Formula & Space group & System & Method & Result & expt. \\
\hline
nitratine (NaNO3) & R-3c & +1.5% biaxial strain in the (0001) plane & PBEsol & ε(0) 6 & unstrained NaNO3 (R-3c): static permittivity 5.2 (293 K) \\
GeHfO3 & Pm-3m, No. 221 & - & vdW-DF-cx & polycrystalline Poisson's ratio ν (Hill average) 0.306; longitudinal sound speed in the polycrystalline material 6.229 km/s; aggregate shear-wave velocity V_S 3.292 km/s; Debye temperature from elastic wave velocities 461.0 K & - \\